Computed values

[PBEsol] Sn2SSe (R-3m), (11-20) surface, 4.1 Å film: electron affinity = 3.63 eV
[LDA] Ti2NiCoO6 (R3, No. 146) (remark: doubtful: it includes the strain energy of another functional's geometry): heat of formation = -2.37 eV per atom
[r²SCAN] (0001) A-type La2O3 surface, 6.2 Å film: γ_surf = 0.80 J/m²
[r²SCAN+rVV10] CoAuSi2 (Pmn21), (100) surface, 7.0 Å film: DOS near EF (about ±0.2 eV) = 0.401 states/eV per atom
[MACE-MPA-0 (machine-learned potential)] CoCu2 (I4/mmm): heat of formation = 0.13 eV per atom
[optB88-vdW] HfSSe (P2/m, No. 10): electron effective mass m* = 0.43 m_e
[vdW-DF] orthorhombic FeS2: computed maximum bandgap in the neighbourhood of the Fermi energy = 0.964 eV, computed gap between the highest occupied and lowest unoccupied levels = 0.964 eV
[PBE] Ni2Pd (P-3m1, No. 164): DOS near EF (about ±0.4 eV) = 1.487 states/eV per atom, spin polarisation near the Fermi level = -66.65 %, largest local magnetic moment (spin contribution) = 0.770 Bohr magnetons
[LAK] Zn2Hg2S3Se (P3m1, No. 156), neutral S vacancy (next to 1 Hg and 3 Zn), 32-atom cell, from the pure elements (remark: doubtful: it includes the strain energy of another functional's geometry): energy of formation = 1.64 eV
[PBEsol] (010) SiO2 surface (Pna2_1, No. 33), 10.6 Å film: electron affinity = 4.30 eV; vs observed: SiO2 (amorphous): electron affinity = 0.9 eV (298 K)
[RPBE] orthorhombic NiSi (Pnma, No. 62), Sn on the Si site, 1 in 16: DOS near EF (about ±0.4 eV) = 0.301 states/eV per atom
[PBEsol] In2YN3 (P-3m1, No. 164): unit-cell edge length a = 3.369 Å, unit cell dimension c = 8.010 Å, D_calc = 7.603 g cm⁻³, average nearest-neighbor distance = 2.357 Å, mean Y–neighbor distance (6 nearest neighbors) = 2.367 Å
[AM05] (110) thortveitite-type Sc2Si2O7 surface, 15.1 Å film (remark: doubtful: it includes the strain energy of another functional's geometry): γ_surf = 0.94 J/m²
[PBEsol] ZnO (P42/mnm), neutral H interstitial, 32-atom cell: maximum displacement of a host atom from its unrelaxed position = 1.001 Å
[r²SCAN] PtPdS2, thin (100)-oriented layer, about 9 Å thick ({101} on the underlying tetragonal axes): electron affinity = 5.23 eV
[RPBE] (001) Al9Ir2 surface (P2_1/c, No. 14), 8.7 Å film: work function = 4.25 eV